{"formula": "loss of one Br atom from adsorbed MoO₂Br₂ to the Mo(110) surface, leaving MoO₂Br* and Br*, at an aluminum precoverage of 14.3 atoms per nm²", "case": "1.12 nm² surface supercell", "xc": "harmonic transition-state theory on r2SCAN+rVV10//rev-vdW-DF2", "remark": "the same calculation in rev-vdW-DF2 missed its lab check on clean surfaces' barriers; may be too fast, as any rise to the separated fragments isn't counted", "log10 of the reactive sticking coefficient at 300 °C": 0.0}
{"formula": "WOCl₄* → WCl₄* + O* step on Si-terminated t-WSi₂(112) at a N(CH₃)₂ precoverage of 3.2 nm⁻²", "case": "1.24 nm² surface supercell", "xc": "harmonic transition-state theory on rev-vdW-DF2", "remark": "this method missed its lab check on clean surfaces' barriers; the barrier may be far too high, as the path may not begin at the reactant's lowest pose; the surface itself rearranges; the path may rise further; any barrier to entering the layer is left out; only an estimate, as no saddle converged; may be too fast, as any rise to the separated fragments isn't counted", "log10 γ (reaction probability per gas-phase collision with the surface, no blocking by the layer, 300 °C)": -0.2}
{"formula": "the reaction Rh(EtCp)(cod)* → Rh(EtCp)* + cod* on Rh(111) precovered with 7.6 O per nm²", "case": "1.57 nm² cell, cod: 1,5-cyclooctadiene", "xc": "harmonic transition-state theory on RPBE//rev-vdW-DF2", "remark": "the layer has a lower arrangement that the search missed; the search may have missed a lower arrangement of the layer; the path may rise further; only an estimate, as no saddle converged; may be too fast, as any rise to the separated fragments isn't counted", "log10 γ (reaction probability per gas-phase collision with the surface, no blocking by the layer, 300 °C)": -20.0}
{"formula": "reaction Ru(Me-amd)2(CO)2* → Ru(Me-amd)2(CO)* + CO* on Ru(10-15) precovered with 5.9 NH per nm²", "case": "1.69 nm² cell, Me-amd: N,N'-dimethylacetamidinate", "xc": "harmonic transition-state theory on r2SCAN+rVV10//rev-vdW-DF2", "remark": "the same calculation in rev-vdW-DF2 missed its lab check on clean surfaces' barriers; the layer rearranges into a higher form than its reference, and a lower one may exist; the search may have missed a lower arrangement of the layer; any barrier to entering the layer is left out; may be too fast, as any rise to the separated fragments isn't counted", "log10 γ (reaction probability per gas-phase collision with the surface, no blocking by the layer, 300 °C)": 0.0}
{"formula": "dissociation of adsorbed Si₃H₈ into adsorbed SiH₃SiH₂SiH₂ and H on the F-covered, Si-terminated TaSi₂(101̄2) surface (15.7 F nm⁻²)", "case": "1.53 nm² surface supercell", "xc": "harmonic transition-state theory on RPBE//rev-vdW-DF2", "remark": "the layer has a lower arrangement that the search missed; the surface itself rearranges; counts from the reactant's rearranged layer; the search may have missed a lower arrangement of the layer; may include a further rebuilding of the surface", "log10 γ (reaction probability per gas-phase collision with the surface, no blocking by the layer, 300 °C)": -19.5}
{"formula": "reaction Ir(MeCp)(cod)* → Ir(cyclo[CCH2CH2CHCHCH2CH2CH])(MeCp)* + H* on Ir(211) precovered with 7.7 NH per nm²", "case": "1.82 nm² cell, cod: 1,5-cyclooctadiene", "xc": "harmonic transition-state theory on optB88-vdW//rev-vdW-DF2", "remark": "the same calculation in rev-vdW-DF2 missed its lab check on clean surfaces' barriers; any barrier to entering the layer is left out; DFT didn't follow the whole path; may be too fast, as any rise to the separated fragments isn't counted", "log10 γ (reaction probability per gas-phase collision with the surface, no blocking by the layer, 300 °C)": -8.8}
{"formula": "HF* decomposition into F* and H* on the Si-terminated (111) surface of C54-structured TiSi₂ precovered with 15.4 F atoms per nm²", "case": "1.36 nm² surface supercell", "xc": "harmonic transition-state theory on rev-vdW-DF2", "remark": "this method missed its lab check on clean surfaces' barriers; the layer has a lower arrangement that the search missed; the surface itself rearranges; counts from the reactant's rearranged layer; may include a further rebuilding of the surface", "log10 γ (reaction probability per gas-phase collision with the surface, no blocking by the layer, 300 °C)": -4.0}